First-principles data

Calculations on the Pt_Mo defect in 3R-molybdenum(IV) sulfide with DD-RSH-CAM yield a distance from the Pt atom to its nearest neighbour, S (charge 0) of 2.31 Å, a displacement of the Pt atom from the lattice site (charge 0) of 0.60 Å, a distance from the Pt atom to its nearest neighbour, S (charge -1) of 2.31 Å, a displacement of the Pt atom from the lattice site (charge -1) of 0.66 Å, a distance from the Pt atom to its nearest neighbour, S (charge -2) of 2.30 Å and a displacement of the Pt atom from the lattice site (charge -2) of 0.68 Å.